DFT results

crystal, space group, case, method, result
ScPd₂Cu, I4/mmm, "(100) slab, slab thickness = 6.0 Å", BEEF-vdW, E_vac − EF 4.21 eV
Rb2Li4Br5Cl, C2, -, HSE, calculated band gap 5.41 eV
HfCu₂, P6/mmm, "Au replacing Cu (Au_{Cu}), 1 in every 24 substituted", GGA-PBEsol, "near-Fermi-level density of states (DOS, window half-width ≈ 0.4 eV) 0.532 states/eV per atom"
SrCo₂Ga₂, I4/mmm, -, HSE, "near-Fermi-level density of states (DOS, window half-width ≈ 0.4 eV) 0.296 states/eV per atom"